compound & space group & system & method & remark & result \\
\hline
NbCo$_2$Si & Fm$\bar{3}$m & - & MACE-MPA-0 (machine-learned potential) & - & V/N 12.3 A^3/atom \\
ZnHgSSe & P3m1 & - & DFT (PBEsol) & - & lowest optical phonon frequency at Γ (imaginary shown as negative) 34.08 1/cm \\
Pd5Co2Sn & I4/mmm & - & MACE-MPA-0 (machine-learned potential) & - & bulk modulus 154 GPa \\
MgPb$_2$SnTe$_3$S & Pm & - & hybrid DFT (HSE06) & doubtful: it includes the strain energy of another functional's geometry & formation energy -0.55 eV per atom \\
Ga$_2$Al$_4$P$_3$As$_3$ & Pm & (001) in-plane biaxial strain of -1% & DFT (r2SCAN) & - & m$_h$* (harmonic average over directions) 0.268 m_0; energy relative to the unstrained structure 2.547 meV per atom; mean in-plane stress (negative in compression) -1.909 GPa \\
hcp Ni & - & (10$\bar{1}$0) in-plane biaxial strain of -2% & MEAM (force field) & - & lowest optical phonon frequency at Γ (imaginary shown as negative) 168.8 1/cm \\
CuMnGaS3 & P1 & spins parallel & DFT (r2SCAN) & - & net spin moment 0.83 μ_B/atom \\
SrCaPd$_8$Sn$_4$ & I422 & - & PBEsol+SOC & - & calculated band gap E$_g$ 0.00 eV \\
Cs$_4$Pb$_4$I$_3$Cl$_9$ & Pm & - & hybrid DFT (HSE06) & - & calculated lowest direct band-gap energy E$_{dir}$ 3.572 eV; m$_h$* (harmonic average over directions) 1.660 m_0 \\
ordered Mg$_{0.6}$Zn$_{0.4}$Te & Cm & in the Cd$_3$Zn$_2$Te$_5$ lattice & hybrid DFT (HSE06) & - & calculated lowest direct band-gap energy E$_{dir}$ 2.729 eV \\
Cs$_2$Rb$_2$KCuSb$_2$ & R$\bar{3}$m & (10$\bar{1}$0) in-plane biaxial strain of -2% & DFT (PBEsol) & - & calculated lowest direct band-gap energy E$_{dir}$ 1.047 eV \\
CsCrTe$_2$ & R3m & external pressure of 1.5 GPa & MGGAC & - & largest local magnetic moment (spin contribution) 3.271 μ_B \\